{"compound": "Cd₆SeTe₅", "space_group": "R3", "system": "Cu(Cd) (site 4 of 4), substituted fraction x = 1/12", "method": "r2SCAN", "remark": "doubtful", "total magnetization of the cell [μ_B]": 0.484, "largest local magnetic moment (spin contribution) [μ_B]": 0.115}
{"compound": "defect chalcopyrite manganese thiogallate", "system": "Sn(Ga) (site 1 of 2), substituted fraction x = 1/10", "method": "PBEsol", "total magnetization of the cell [μ_B]": 24, "largest local magnetic moment (spin contribution) [μ_B]": 4.152}
{"compound": "SrNi2TeO6", "space_group": "R3", "system": "neutral Ni vacancy (site 2 of 2), 40-atom cell", "method": "r²SCAN+rVV10", "total magnetization of the cell [μ_B]": 0.000, "largest local magnetic moment (spin contribution) [μ_B]": 1.629}
{"compound": "atokite (Pd₃Sn)", "system": "Rh(Sn), substituted fraction x = 1/8", "method": "r2SCAN", "remark": "doubtful", "total magnetization of the cell [μ_B]": 0.475, "largest local magnetic moment (spin contribution) [μ_B]": 0.305}
{"compound": "B-type yttrium(III) oxide", "system": "Cd(Y) (site 1 of 3), substituted fraction x = 1/18", "method": "r2SCAN", "total magnetization of the cell [μ_B]": 1, "largest local magnetic moment (spin contribution) [μ_B]": 0.228}
{"compound": "Fe₇GaN₂", "space_group": "Fm3̄m", "system": "V(Fe)⁰ (12-fold site), cell size N_atoms = 40", "method": "PBEsol", "remark": "doubtful", "total magnetization of the cell [μ_B]": 37.69}
{"compound": "Al₂SSe₂", "space_group": "I4₁md", "system": "As(S), substituted fraction x = 1/6", "method": "LDA", "total magnetization of the cell [μ_B]": 1.001, "largest local magnetic moment (spin contribution) [μ_B]": 0.341}
{"compound": "YScAlInN₄", "space_group": "Cm", "system": "C(N) (next to 2 Al, 1 In, 1 Sc and 2 Y), substituted fraction x = 1/16", "method": "LDA", "total magnetization of the cell [μ_B]": 0.989, "largest local magnetic moment (spin contribution) [μ_B]": 0.466}